We ran r2SCAN on an O atom (bonded to 1 In and 3 Zn at 1.90 to 2.26 Å) in amorphous InGaZnO4 (a-InGaZnO4) (quenched structure 3, no defects) (remark: such values missed their lab check; a learned potential made the glass) and found that its C_Q(¹⁷O) is 2.55 MHz and its EFG tensor asymmetry is 0.75.
When interstitial Au in α-quartz SiO2 (P3221) (in its lowest form at each charge) is calculated with HSE06 (remark: the supercell may bias an open shell's anisotropy; not checked against measurements), the lowest principal value of the elastic dipole tensor for q = +2, E_F = E_VBM (positive = expansive) is -0.3 eV, the second-largest principal value of the elastic dipole tensor P_ij at q = +2 with the Fermi level at the valence band edge (positive sign for expansion) is 0.4 eV and the largest elastic dipole eigenvalue at charge +2, Fermi energy at the valence-band maximum (positive if the lattice expands) is 5.3 eV.
When Ti_3/CH3–Si(111) (one CH3 on each top-layer Si atom) (most stable structure located, not reacted with the substrate) is calculated with r2SCAN+rVV10 (remark: this method missed its lab check; an atom lies within the surface; includes the cost of raising sunken adatoms to the surface; rests on an intact structure that is metastable against reacting with the surface), the E_b = [n E_adatom/slab − E_cluster/slab − (n − 1) E_slab]/n is -0.59 eV.
We ran harmonic transition-state theory on rev-vdW-DF2 on CH3CCH* dissociation to CH3CC* + H* at the (111) surface of rhodium (remark: this method missed its lab check on barriers) and found that its lg(k_fwd/s⁻¹) at 200 °C is 4.7, its lg(k_fwd/s⁻¹) at 300 °C is 6.3, its lg(k_fwd/s⁻¹) at 400 °C is 7.4, its log10 of the reverse reaction rate per site in s⁻¹ at unit coverages and 300 °C is 7.4 and its log10 of the reaction probability per gas-surface collision at 300 °C is 0.0.
When the reaction GeCl2(g) + H* → GeHCl2* (insertion in a surface bond) at a surface Ge atom on Ge(110):H (cell cross-section 1.36 nm² parallel to the surface) is calculated with transition-state theory on ωB97M-V//r2SCAN+rVV10 (remark: not checked against measurements), the log₁₀ of the rate of crossing the barrier from the gas, per free site, in s⁻¹, at p = 1 Torr and T = 300 °C is -6.5, the log₁₀ of the rate of crossing the barrier from the gas, per free site, in s⁻¹, at p = 1 Torr and T = 400 °C is -5.3, the log₁₀ of the rate of crossing the barrier from the gas, per free site, in s⁻¹, at p = 1 Torr and T = 500 °C is -4.4, the log k (base 10, s⁻¹) referenced to the adsorbed state, T = 300 °C is 1.1, the log k (base 10, s⁻¹) referenced to the adsorbed state, T = 400 °C is 2.8 and the log k (base 10, s⁻¹) referenced to the adsorbed state, T = 500 °C is 4.0.
We ran r2SCAN+rVV10 on a free-standing (001) slab of monoclinic (P21/c) HfO2 with 6 cation layers (clean slab) (remark: the same calculation in HSE06 missed its lab check; the k-mesh can miss a band edge) and found that its IE from the bulk valence band edge (two-face mean) is 7.78 eV.
We ran RPBE//r2SCAN+rVV10 on the etch step CCl4(g) → CCl3 (near the surface, with no covalent bond to it) + Cl (on 1 Al), where the CCl3 is held as a cation (CCl4 breaking its C-Cl bond) on bare α-Al2O3(0001) (1.37 nm² cell) (remark: not checked against measurements; the product is barely a minimum) and found that its reverse activation barrier, E_a,rev is 0.01 eV.
We ran rev-vdW-DF2//r2SCAN+rVV10 on Si(nPr)(OMe)3 adsorbed on bare Cu2O(111) (molecular adsorbate, areal density 0.81 nm⁻²) (remark: not checked against measurements) and found that its energy of adsorption, negative when adsorption is favorable is -1.58 eV.